Relaxed structures from a DFT study of these cases:
- the sublimation Fe2(ptac)4(OEt)2(s) → Fe2(ptac)4(OEt)2(g); molecular crystal
- the sublimation 1/2 Fe2(ptac)4(OEt)2(s) → FeC18F6H25O5(g); molecular crystal
- solid Fe2(ptac)4(OEt)2; molecular crystal
- gaseous Fe2(ptac)4(OEt)2
- gaseous FeC18F6H25O5, the monomer of Fe2(ptac)4(OEt)2

They can include metastable forms, forms that only their symmetry keeps from distorting, and reference structures, such as a clean host or a free molecule. Many lattices were held, and may come from another functional.

The crystal (FeC18F6H25O5, net moment 10 μB), relaxed in rev-vdW-DF2 with the lattice free:
{"group": "P-1", "cell": {"a": 8.609, "b": 10.555, "c": 13.547, "alpha": 68.39, "beta": 89.29, "gamma": 81.59}, "sites": [["C", "2i", 0.0627, 0.0417, 0.1729], ["C", "2i", 0.0886, 0.3998, 0.3764], ["C", "2i", 0.1266, 0.5478, 0.1867], ["C", "2i", 0.1823, 0.8279, 0.469], ["C", "2i", 0.2034, 0.9564, 0.4902], ["C", "2i", 0.2072, 0.4721, 0.2981], ["C", "2i", 0.2171, 0.0624, 0.1138], ["C", "2i", 0.2186, 0.2175, 0.0519], ["C", "2i", 0.2309, 0.9867, 0.0361], ["C", "2i", 0.2714, 0.5767, 0.3357], ["C", "2i", 0.2913, 0.2749, 0.7078], ["C", "2i", 0.299, 0.6385, 0.8807], ["C", "2i", 0.3473, 0.3664, 0.2953], ["C", "2i", 0.3518, 0.0124, 0.198], ["C", "2i", 0.4077, 0.1456, 0.7161], ["C", "2i", 0.4106, 0.6867, 0.7897], ["C", "2i", 0.4574, 0.4034, 0.214], ["C", "2i", 0.4718, 0.9019, 0.2053], ["F", "2i", 0.1399, 0.2526, 0.703], ["F", "2i", 0.1486, 0.6542, 0.8429], ["F", "2i", 0.2975, 0.7166, 0.9425], ["F", "2i", 0.3055, 0.3168, 0.7908], ["F", "2i", 0.3125, 0.3831, 0.6173], ["F", "2i", 0.3387, 0.5043, 0.9464], ["Fe", "2i", 0.4968, 0.0682, 0.3792], ["H", "2i", 0.0086, 0.523, 0.6184], ["H", "2i", 0.0216, 0.6177, 0.1924], ["H", "2i", 0.0384, 0.9133, 0.8844], ["H", "2i", 0.0392, 0.3266, 0.3497], ["H", "2i", 0.0524, 0.0931, 0.2306], ["H", "2i", 0.0563, 0.9313, 0.2155], ["H", "2i", 0.0566, 0.8234, 0.4592], ["H", "2i", 0.0882, 0.4751, 0.1544], ["H", "2i", 0.1205, 0.2593, 0.9919], ["H", "2i", 0.1341, 0.0327, 0.9754], ["H", "2i", 0.1438, 0.3423, 0.4562], ["H", "2i", 0.1455, 0.0506, 0.4259], ["H", "2i", 0.1525, 0.9539, 0.5661], ["H", "2i", 0.1727, 0.6529, 0.3408], ["H", "2i", 0.2034, 0.6103, 0.1296], ["H", "2i", 0.2065, 0.2746, 0.1057], ["H", "2i", 0.2223, 0.8763, 0.076], ["H", "2i", 0.2348, 0.7341, 0.5353], ["H", "2i", 0.2401, 0.8289, 0.3959], ["H", "2i", 0.329, 0.2353, 0.0105], ["H", "2i", 0.3314, 0.5254, 0.4149], ["H", "2i", 0.3416, 0.9962, 0.994], ["H", "2i", 0.3549, 0.6321, 0.28], ["H", "2i", 0.4388, 0.5064, 0.1528], ["H", "2i", 0.4688, 0.8491, 0.1502], ["O", "2i", 0.3472, 0.0762, 0.2621], ["O", "2i", 0.3624, 0.2478, 0.3689], ["O", "2i", 0.3662, 0.8117, 0.7268], ["O", "2i", 0.3667, 0.9651, 0.4959], ["O", "2i", 0.3793, 0.0986, 0.6453]]}

A free molecule (36 C, 12 F, 2 Fe, 50 H and 10 O atoms, net moment 10 μB), relaxed in rev-vdW-DF2:
110
pbc="F F F"
H 2.549 1.07 4.98
H -4.049 1.708 2.699
H -2.549 -1.07 -4.98
H 4.049 -1.708 -2.699
H -3.268 -1.424 1.454
H -3.045 -3.196 1.458
H -3.024 -2.296 -0.088
H 3.268 1.424 -1.454
H 3.045 3.196 -1.458
H 3.024 2.296 0.088
H 2.166 4.491 1.958
H 2.739 5.49 3.326
H 3.696 4.087 2.784
H -0.06 4.175 3.149
H 0.518 5.15 4.535
H -0.117 3.504 4.804
H 2.068 2.981 6.034
H 3.638 3.147 5.193
H 2.711 4.591 5.656
H -1.918 4.452 -0.291
H -3.33 4.307 -1.375
H -2.085 3.027 -1.345
H -3.505 4.751 1.727
H -4.845 3.601 1.977
H -4.847 4.67 0.557
H -5.1 2.587 -0.965
H -5.062 1.541 0.48
H -3.904 1.27 -0.854
H -2.166 -4.491 -1.958
H -3.696 -4.087 -2.784
H -2.739 -5.49 -3.326
H 0.06 -4.175 -3.149
H -0.518 -5.15 -4.535
H 0.117 -3.504 -4.804
H -2.068 -2.981 -6.034
H -3.638 -3.147 -5.193
H -2.711 -4.591 -5.656
H 1.918 -4.452 0.291
H 3.33 -4.307 1.375
H 2.085 -3.027 1.345
H 3.505 -4.751 -1.727
H 4.845 -3.601 -1.977
H 4.847 -4.67 -0.557
H 5.1 -2.587 0.965
H 5.062 -1.541 -0.48
H 3.904 -1.27 0.854
H -0.926 -2.052 2.168
H -0.688 -2.912 0.621
H 0.926 2.052 -2.168
H 0.688 2.912 -0.621
F 1.589 -2.491 4.172
F 2.81 -1.211 5.472
F 3.631 -1.944 3.571
F -4.121 0.489 4.697
F -2.665 -1.149 4.56
F -2.138 0.704 5.618
F -1.589 2.491 -4.172
F -2.81 1.211 -5.472
F -3.631 1.944 -3.571
F 4.121 -0.489 -4.697
F 2.665 1.149 -4.56
F 2.138 -0.704 -5.618
O 1.438 -0.544 2.285
O -0.978 0.469 3.071
O -1.438 0.544 -2.285
O 0.978 -0.469 -3.071
O 1.219 2.169 2.138
O -1.294 2.093 0.88
O -1.219 -2.169 -2.138
O 1.294 -2.093 -0.88
C 2.1 1.007 3.993
C -3.01 1.56 2.415
C -2.1 -1.007 -3.993
C 3.01 -1.56 -2.415
C 1.954 -0.251 3.416
C -2.208 0.785 3.237
C -1.954 0.252 -3.416
C 2.208 -0.785 -3.237
C 1.732 2.19 3.31
C -2.507 2.199 1.248
C -1.732 -2.19 -3.31
C 2.507 -2.199 -1.248
O -0.819 -0.854 0.487
O 0.819 0.854 -0.487
C 2.494 -1.478 4.174
C -2.797 0.207 4.533
C -2.494 1.478 -4.174
C 2.797 -0.207 -4.533
C -2.733 -2.258 0.973
C 2.733 2.258 -0.973
C 2.672 4.463 2.933
C 0.467 4.134 4.114
C 2.621 3.561 5.279
C -2.641 3.744 -0.726
C -4.202 4.068 1.216
C -4.438 2.04 -0.276
C -2.672 -4.463 -2.933
C -0.467 -4.134 -4.114
C -2.621 -3.561 -5.279
C 2.641 -3.744 0.726
C 4.202 -4.068 -1.216
C 4.438 -2.04 0.276
C -1.228 -2.08 1.107
C 1.228 2.08 -1.107
C 1.898 3.579 3.929
C -3.442 3.031 0.369
C -1.898 -3.579 -3.929
C 3.442 -3.031 -0.369
Fe 0.103 0.691 1.354
Fe -0.103 -0.691 -1.354

A free molecule (36 C, 12 F, 2 Fe, 50 H and 10 O atoms, net moment 10 μB), relaxed in rev-vdW-DF2:
110
pbc="F F F"
H 2.77 -4.791 1.346
H -3.891 -2.797 1.93
H -2.77 4.791 -1.346
H 3.891 2.797 -1.93
H -3.202 -1.698 -1.297
H -2.995 -1.8 -3.068
H -3.045 -0.202 -2.264
H 3.202 1.698 1.297
H 2.995 1.8 3.068
H 3.045 0.202 2.264
H 0.11 -4.583 3.765
H 0.729 -4.195 5.394
H 0.095 -2.892 4.343
H 2.346 -5.746 3.317
H 2.973 -5.247 4.901
H 3.878 -4.831 3.429
H 3.832 -2.371 4.234
H 2.267 -1.59 4.588
H 2.893 -2.871 5.665
H -1.907 0.461 4.452
H -3.364 1.472 4.245
H -2.118 1.421 2.968
H -3.417 -1.603 4.871
H -4.745 -1.968 3.738
H -4.8 -0.49 4.721
H -5.11 0.888 2.546
H -5.005 -0.615 1.588
H -3.902 0.749 1.242
H -2.267 1.59 -4.588
H -3.832 2.371 -4.234
H -2.893 2.871 -5.665
H -0.11 4.583 -3.765
H -0.095 2.892 -4.343
H -0.729 4.195 -5.394
H -2.346 5.746 -3.317
H -3.878 4.831 -3.429
H -2.973 5.247 -4.901
H 1.907 -0.461 -4.452
H 3.364 -1.472 -4.245
H 2.118 -1.421 -2.968
H 3.417 1.603 -4.871
H 4.745 1.968 -3.738
H 4.8 0.49 -4.721
H 5.11 -0.888 -2.546
H 5.005 0.615 -1.588
H 3.902 -0.749 -1.242
H -0.832 -2.33 -1.908
H -0.68 -0.828 -2.862
H 0.832 2.33 1.908
H 0.68 0.828 2.862
F 1.722 -4.276 -2.228
F 3.049 -5.409 -0.896
F 3.741 -3.526 -1.791
F -3.856 -4.889 0.872
F -2.47 -4.751 -0.825
F -1.81 -5.667 1.061
F -1.722 4.276 2.228
F -3.049 5.409 0.896
F -3.741 3.526 1.791
F 3.856 4.889 -0.872
F 2.47 4.751 0.825
F 1.81 5.667 -1.061
O 1.541 -2.247 -0.42
O -0.821 -3.082 0.665
O -1.541 2.247 0.42
O 0.821 3.082 -0.665
O 1.337 -1.94 2.281
O -1.236 -0.811 2.15
O -1.337 1.94 -2.281
O 1.236 0.811 -2.15
C 2.283 -3.828 1.227
C -2.872 -2.467 1.746
C -2.283 3.828 -1.227
C 2.872 2.467 -1.746
C 2.103 -3.338 -0.063
C -2.034 -3.294 1.014
C -2.103 3.338 0.063
C 2.034 3.294 -1.014
C 1.895 -3.09 2.37
C -2.426 -1.233 2.296
C -1.895 3.09 -2.37
C 2.426 1.233 -2.296
O -0.801 -0.577 -0.814
O 0.801 0.577 0.814
C 2.654 -4.154 -1.247
C -2.557 -4.656 0.531
C -2.654 4.154 1.247
C 2.557 4.656 -0.531
C -2.7 -1.242 -2.164
C 2.7 1.242 2.164
C 0.662 -3.834 4.356
C 2.866 -4.936 3.85
C 2.814 -2.542 4.618
C -2.647 0.822 3.721
C -4.131 -1.159 4.159
C -4.416 0.196 2.043
C -2.814 2.542 -4.618
C -0.662 3.834 -4.356
C -2.866 4.936 -3.85
C 2.647 -0.822 -3.721
C 4.131 1.159 -4.159
C 4.416 -0.196 -2.043
C -1.188 -1.29 -1.996
C 1.188 1.29 1.996
C 2.086 -3.619 3.791
C -3.4 -0.347 3.075
C -2.086 3.619 -3.791
C 3.4 0.347 -3.075
Fe 0.175 -1.303 0.769
Fe -0.175 1.303 -0.769

A free molecule (18 C, 6 F, 1 Fe, 25 H and 5 O atoms, net moment 5 μB), relaxed in rev-vdW-DF2:
55
pbc="F F F"
H -3.132 -0.421 -3.43
H 3.849 0.676 0.447
H 1.882 -4.127 1.163
H 2.312 -3.636 2.827
H 2.364 -2.443 1.502
H -3.582 0.964 0.819
H -4.803 2.058 0.104
H -4.868 0.307 -0.232
H -1.728 2.406 -0.165
H -2.955 3.494 -0.88
H -1.695 2.769 -1.914
H -3.556 1.847 -3.438
H -4.87 0.855 -2.738
H -4.755 2.585 -2.354
H -0.015 2.173 2.489
H 0.932 2.351 3.994
H 0.31 0.751 3.5
H 1.916 3.299 1.191
H 3.582 2.692 1.375
H 2.764 3.469 2.75
H 3.241 1.393 4.186
H 4.035 0.599 2.803
H 2.688 -0.213 3.644
H -0.162 -3.823 2.634
H 0.295 -2.119 2.896
F -0.664 -3.002 -4.552
F -2.655 -2.157 -4.927
F -2.434 -3.9 -3.608
F 5.019 -0.182 -1.382
F 4.213 -2.192 -1.746
F 3.596 -0.512 -3.022
O -0.815 -2.268 -1.914
O 1.642 -1.222 -1.177
O -1.643 -0.102 -0.471
O 0.63 0.072 1.011
O -0.345 -2.61 1.003
C -2.452 -0.665 -2.621
C 2.87 0.235 0.281
C -1.675 -1.817 -2.738
C 2.704 -0.6 -0.811
C -2.41 0.148 -1.469
C 1.801 0.54 1.168
C -1.858 -2.72 -3.973
C 3.896 -0.868 -1.744
C 1.815 -3.311 1.898
C -4.19 1.161 -0.075
C -2.354 2.587 -1.049
C -4.163 1.675 -2.536
C 0.739 1.694 3.132
C 2.614 2.805 1.884
C 3.067 0.763 3.3
C 0.357 -2.961 2.174
C -3.292 1.389 -1.309
C 2.048 1.456 2.371
Fe -0.113 -1.343 -0.27

A free molecule (18 C, 6 F, 1 Fe, 25 H and 5 O atoms, net moment 5 μB), relaxed in rev-vdW-DF2:
55
pbc="F F F"
H 2.244 0.416 -3.528
H -3.86 -0.401 2.47
H 3.496 -1.377 1.021
H 4.601 0.024 1.113
H 3.307 -0.012 -0.113
H -0.095 3.401 -3.181
H 0.031 3.784 -1.443
H 0.869 4.804 -2.65
H 2.244 3.479 -0.218
H 3.082 4.472 -1.446
H 3.673 2.831 -1.075
H 3.514 2.302 -3.586
H 1.96 2.51 -4.447
H 2.868 3.929 -3.886
H -3.727 -3.266 0.041
H -3.257 -4.746 0.918
H -2.013 -3.763 0.089
H -4.353 -3.905 3.014
H -4.872 -2.425 2.18
H -3.946 -2.321 3.707
H -0.694 -3.626 2.268
H -1.949 -4.599 3.092
H -1.469 -3.014 3.755
H 2.936 0.176 2.95
H 2.668 1.5 1.787
F 2.524 -2.98 -2.295
F 2.332 -1.837 -4.163
F 0.587 -2.876 -3.329
F -4.452 1.856 2.558
F -2.59 3.014 2.655
F -3.666 2.821 0.749
O 0.681 -1.238 -1.095
O -1.406 1.204 0.888
O 0.749 1.456 -0.746
O -1.146 -1.514 0.905
O 1.284 -0.026 1.767
C 1.701 0.336 -2.592
C -2.929 -0.343 1.916
C 1.319 -0.929 -2.157
C -2.471 0.912 1.531
C 1.401 1.5 -1.846
C -2.234 -1.527 1.575
C 1.695 -2.16 -3.001
C -3.307 2.155 1.881
C 3.561 -0.283 0.923
C 0.58 3.773 -2.394
C 2.768 3.45 -1.184
C 2.588 2.896 -3.629
C -2.945 -3.72 0.67
C -4.054 -2.876 2.762
C -1.641 -3.577 2.824
C 2.623 0.399 1.913
C 1.844 2.895 -2.29
C -2.743 -2.915 1.97
Fe 0.091 -0.041 0.402

A free molecule (18 C, 6 F, 1 Fe, 25 H and 5 O atoms, net moment 3 μB), relaxed in rev-vdW-DF2:
55
pbc="F F F"
H -2.848 -0.775 -3.042
H 2.721 1.508 0.409
H 2.551 -3.135 0.288
H 2.705 -4.879 0.629
H 2.579 -3.718 1.98
H -2.34 2.183 0.399
H -3.131 3.316 -0.735
H -3.907 1.759 -0.341
H -0.226 2.279 -1.027
H -1.034 3.389 -2.172
H -0.29 1.878 -2.764
H -2.545 1.316 -3.856
H -4.028 1.224 -2.86
H -3.256 2.793 -3.176
H -0.569 1.148 3.677
H 0.626 1.905 4.767
H 0.759 0.176 4.343
H -0.095 2.937 1.902
H 1.584 3.293 1.414
H 1.032 3.689 3.062
H 2.958 2.305 4.06
H 3.525 1.935 2.415
H 3.187 0.61 3.557
H 0.354 -4.301 -0.087
H 0.398 -4.939 1.578
F -1.495 -4.21 -3.013
F -3.201 -3.004 -3.689
F -3.351 -4.179 -1.839
F 3.717 1.118 -1.652
F 3.701 -1.051 -1.997
F 2.19 0.226 -2.954
O -1.293 -2.635 -0.745
O 1.193 -1.204 -0.775
O -1.203 0.017 -0.258
O 0.341 -0.361 1.796
O 0.063 -2.941 1.448
C -2.271 -0.934 -2.137
C 2.003 0.693 0.456
C -1.975 -2.238 -1.763
C 1.953 -0.189 -0.617
C -1.878 0.163 -1.345
C 1.211 0.561 1.623
C -2.511 -3.411 -2.588
C 2.902 0.034 -1.805
C 2.231 -3.943 0.962
C -2.939 2.254 -0.519
C -0.85 2.331 -1.93
C -3.056 1.73 -2.974
C 0.494 1.171 3.958
C 0.951 2.952 2.247
C 2.853 1.602 3.218
C 0.714 -4.094 0.939
C -2.199 1.612 -1.709
C 1.379 1.564 2.77
Fe -0.384 -1.528 0.473

A free molecule (18 C, 6 F, 1 Fe, 25 H and 5 O atoms, net moment 3 μB), relaxed in rev-vdW-DF2:
55
pbc="F F F"
H -2.241 -1.47 -2.796
H 2.748 2.402 -0.452
H -1.839 -2.373 2.643
H -2.428 -3.946 2.029
H -2.064 -2.622 0.891
H -4.063 1.778 0.007
H -4.033 0.007 0.21
H -2.759 1.007 0.958
H -1.061 1.996 -2.273
H -1.024 2.182 -0.496
H -2.333 2.941 -1.452
H -2.909 0.599 -3.367
H -4.118 -0.244 -2.353
H -4.136 1.528 -2.483
H 0.343 2.616 2.377
H 1.226 2.667 3.927
H 0.607 1.11 3.298
H 2.332 3.808 1.284
H 3.972 3.101 1.393
H 3.194 3.786 2.836
H 4.336 0.912 2.7
H 2.948 0.108 3.485
H 3.557 1.666 4.116
H -0.032 -4.158 2.643
H -0.211 -4.318 0.876
F -1.279 -4.844 -2.131
F 0.322 -4.038 -3.4
F -1.767 -3.494 -3.794
F 2.914 2.3 -2.805
F 3.384 0.215 -3.314
F 1.336 0.972 -3.559
O 0.216 -2.789 -0.964
O 1.612 -0.618 -1.297
O -0.839 -0.335 -0.005
O 1.629 -0.177 1.338
O 0.637 -2.57 1.589
C -1.549 -1.465 -1.96
C 2.334 1.417 -0.262
C -0.706 -2.556 -1.832
C 2.1 0.576 -1.338
C -1.589 -0.388 -1.03
C 2.107 0.988 1.062
C -0.86 -3.734 -2.806
C 2.44 1.023 -2.759
C -1.746 -3.105 1.826
C -3.402 0.9 0.075
C -1.684 2.055 -1.366
C -3.476 0.649 -2.425
C 1.057 2.072 3.016
C 3.009 3.212 1.916
C 3.37 1.082 3.202
C -0.313 -3.613 1.722
C -2.555 0.79 -1.208
C 2.4 1.855 2.285
Fe 0.883 -1.46 0.227
